Simulation summary

formula	symmetry	system	theory	remark	result
polar o-phase HfO2 with Ce on 12.5% of cation sites, the dopants occupying neighbouring cation planes one after another, perpendicular to the Pca2_1 c axis	-	stress-free Hf28Ce4O64 supercell, uniform polarization switching through the Pbcm phase, oxygen passing through the cation planes	HSE06 on r2SCAN+rVV10 geometries	-	theoretical band gap (at the transition state) 3.88 eV
clean TiN (100) facet	-	(benzene)(1,3-cyclohexadiene)ruthenium adsorbed on a full inhibitor layer of aniline (bound by aniline → C6H6N* + ½ H2; 4.5 per nm²), less one molecule per cell,, A = 1.78 nm² per cell	r2SCAN+rVV10	its electronic state is in doubt	minimum H(molecule)–C(inhibitor) distance 2.60 angstrom; Ru height of the precursor above the pristine layer's top heavy atom 2.1 angstrom; adsorbate net charge from Bader analysis -0.02 e
amorphous mixed oxide of indium, gallium and zinc in the atomic proportions 3:1:1	-	O atom (neighbours Zn at 1.99 Å (which has 3 O), In at 2.07 Å (6 O), In at 2.19 Å (6 O), In at 2.47 Å (7 O); 2.87 Å from the defect) at interstitial H (charge -1; as H on metal; nearest metals Zn at 1.6 Å, Zn at 1.7 Å, In at 2.6 Å, In at 2.7 Å and In at 3.5 Å)	r²SCAN	not checked against measurements; a learned potential made the glass; usually not the lowest form at this charge; includes a lasting rearrangement of the glass; without the cell's charged background, about 0.2 eV higher per unit of positive charge; with the core hole its sign may differ	initial-state oxygen 1s core-electron binding energy minus its mean value in the film without defects -0.48 eV; initial-state O 1s core-level shift (CLS) from the same atom's binding energy in the pristine structure -0.29 eV
monoclinic HfO2	P2_1/c, No. 14	N_i–H_i center, total spin moment of 1 μB in the -1 charge state and 0 μB in the -2 charge state, with a metastable structure in the -2 charge state	r²SCAN	one charge is never the lowest (negative U); the same atoms are lower as another defect; the host also self-traps holes; such values missed their lab check	full width at half maximum of the emission band at 0 K for hole capture at charge -2 0.50 eV
the gas-phase dissociation TeH(NEtMe) → Te(NEtMe) + H	-	-	CCSD(T)//ωB97X-D3(BJ)	not checked against measurements	BDE at 0 K 2.53 eV
a-InGaO (In:Ga = 1:1)	-	In atom (bonded to 5 O and 1 H; to 6 O without the defect; 2.01 Å from the defect) at an O vacancy holding one H (charge +1; as H on metal; the missing O was bonded to 1 In and 2 Ga; nearest metals Ga at 1.7 Å, In at 2.2 Å, Ga at 2.8 Å, In at 3.4 Å and Ga at 3.6 Å)	r²SCAN	such values missed their lab check, which had only other elements; a learned potential made the glass; includes a lasting rearrangement of the glass	¹¹⁵In NQCC (C_Q) -197 MHz; EFG tensor asymmetry 0.69
a-InGaZnO4 (low density, 5.53 g/cc)	-	Zn atom (bonded to 4 O; 2.46 Å from the defect) at interstitial H (charge -1; as a hydroxyl; nearest metals Zn at 2.4 Å, Zn at 2.5 Å, Zn at 2.7 Å, In at 3.2 Å and Ga at 3.3 Å)	r²SCAN	such values missed their lab check; a learned potential made the glass; it may ionize in a larger cell; metals trap two of the electrons, and in HSE06 such forms are almost never as stable as charge +1; includes a lasting rearrangement of the glass	C_Q(⁶⁷Zn) 38.1 MHz; EFG tensor asymmetry 0.78
rock salt GaN with Ca on 12.5% of the cation sites and Hf on 12.5% of the cation sites	-	stress-free, one quasi-random Ga36Ca6Hf6N48 cell	LDA	the same calculation in r2SCAN+rVV10 missed its lab check	total energy difference with respect to the wurtzite phase 434.9 meV per formula unit